DFT results

compound & case & functional & remark & isotropic hf interaction constant a of ⁶⁹Ga [MHz] & axial hyperfine coupling constant b of ⁶⁹Ga (with A∥ = a + 2b) [MHz] \\
\hline
α-gallium nitride & Mn dopant on a Ga site adjacent to a Ca dopant on a Ga site, charge 0, spin 3/2, about Cs symmetry, nucleus: Ga with 4 N at 1.92 to 1.97 Å, 3.23 Å from the atom with the most spin, mean of 2 alike & DD-PBE0 on HSE06 geometries & the isotropic part lacks core polarization & 29.5 & 2.06 \\